crystal  system  theory  remark  migration barrier of the pair of substitutional Cl and a vacancy on Ru sites (along [2-1-10]) [eV]  migration barrier of the pair of substitutional Cl and a vacancy on Ru sites (along [01-10]) [eV]  migration barrier of the Cl interstitial or interstitialcy (along [2-1-10]) [eV]  migration barrier of the Cl interstitial or interstitialcy (along [01-10]) [eV]
Cl diffusion along the coincidence interface of Ru(0001) with Si-terminated 3C-SiC(111)  4:3 coincidence cell, rotation angle 30°, SiC strained by 1.4% and 1.4%  RPBE  the same calculation in r2SCAN missed its lab check; an idealized interface  2.61  2.61  1.34  1.34